DFT results

Within PBE, BaAu₂In intermetallic (space group Cmcm, No. 63) is found to have a magnetic moment of 0.0 μB per atom. scheelite-type sodium periodate was studied in PBE, where its magnetic moment equals 0.0 μB per atom. Within PBE, RhReO₂Cl₄ (space group C2/m, No. 12) is found to have a magnetic moment of 0.0 μB per atom. Within r2SCAN+rVV10, NiMnI₂ (nickel manganese iodide) (space group P3m1, No. 156) is found to have a magnetic moment of 0.0 μB per atom. Within r2SCAN+rVV10, K3Tl7Cl10 (space group Cm) is found to have a magnetic moment of 0.0 μB per atom. Within r²SCAN, cubic strontium disilicide is found to have a magnetic moment of 0.0 μB per atom. Within r2SCAN+U, FeHPO₃ (iron(II) phosphite) (space group C2/m, No. 12) is found to have a magnetic moment of 0.0 μB per atom. Within PBE, NaLi₃Ag₂S₃ (sodium lithium silver sulfide) (space group Ama2, No. 40) is found to have a magnetic moment of 0.0 μB per atom. Within r2SCAN+rVV10, K2Be5C3N8 (space group Pmm2) is found to have a magnetic moment of 0.0 μB per atom. Sr₂IrH₅ (strontium iridium hydride) (space group I4mm, No. 107) was studied in r²SCAN, where its magnetic moment equals 0.0 μB per atom. KTaI₃Cl₃ (space group R3m, No. 160) was studied in r2SCAN+rVV10, where its magnetic moment equals 0.0 μB per atom. FeZn₃ intermetallic (space group I4/mmm, No. 139) was studied in r²SCAN, where its magnetic moment equals 0.0 μB per atom. Within PBE, Fe₄O₃(PO₄)₂ (space group P1̄, No. 2) is found to have a magnetic moment of 0.0 μB per atom. Within r²SCAN, CaSnF₆ (calcium tin fluoride) (space group Fm3̄m, No. 225) is found to have a magnetic moment of 0.0 μB per atom. Cr(NH₃)₂F₃ (space group C2/m, No. 12) was studied in r2SCAN+rVV10, where its magnetic moment equals 0.0 μB per atom. Within r²SCAN, SrZn₂As₂ (strontium zinc arsenide) (space group P3̄m1, No. 164) is found to have a magnetic moment of 0.0 μB per atom. Co₂Pd₂Pt intermetallic (space group P4₁2₁2, No. 92) was studied in r²SCAN, where its magnetic moment equals 1.0 μB per atom. Within HSE06+D3, LuBi3O4Se2 (space group P4mm) is found to have a magnetic moment of 0.0 μB per atom. Within r²SCAN, Lu₂BiGaO₆ (lutetium bismuth gallium oxide) (space group Cmc2₁, No. 36) is found to have a magnetic moment of 0.0 μB per atom. Na2LiIn2Bi3 (space group Cmcm) was studied in r2SCAN+rVV10, where its magnetic moment equals 0.0 μB per atom. Within HSEsol, ZnInGaS₄ (zinc indium gallium sulfide) (space group P3m1, No. 156) is found to have a magnetic moment of 0.0 μB per atom. Within r²SCAN, Gd₂ThO₂S₃ (space group I4mm, No. 107) is found to have a magnetic moment of 0.0 μB per atom. CuFe₂Cr₃S₈ (copper iron chromium sulfide) (space group R3m, No. 160) was studied in r²SCAN, where its magnetic moment equals 0.0 μB per atom. Within HSE06, BeSiO3 (space group Ibam) is found to have a magnetic moment of 0.0 μB per atom.